{"compound": "type-B CoSi2 on silicon doped at 3 × 10²⁰ cm⁻³ with phosphorus occupying 1/3 of the sites in plane 0", "method": "DFT-PBE", "interfacial work of separation [J/m²]": 2.44}
{"compound": "TiN/2.1 nm HfO2/0.5 nm SiO2 (O plane: 2 N, contact plane: 4 Hf, 2nd-plane vacancies: 2)", "method": "PBEsol rigid separation", "interfacial work of separation [J/m²]": 6.13}